First-principles data

## Ti$_3$Mo$_3$SiGe$_2$ in P$\bar{6}$2m
r2SCAN results
D(E$_F$): 0.779 states/eV per atom

## BeGeAs$_2$ in R3m
PBE+D3 results
D(E$_F$): 0.047 states/eV per atom

## ordered FeSe$_{0.75}$Te$_{0.25}$ in Pmm2
AM05 results
D(E$_F$): 1.031 states/eV per atom
spin polarization around the Fermi energy: -42.34 %
largest local spin magnetic moment μ$_{spin}$: 1.963 μB

## Ti$_2$Fe$_4$SnC in P4/mmm
r2SCAN results
D(E$_F$): 0.057 states/eV per atom